Computed values

Calculations on NbMoSe4 [P-3m1, no. 164] ([11-20] axis strained uniaxially by -2%) with rev-vdW-DF2 yield a V/N of 21.0 Å^3/atom.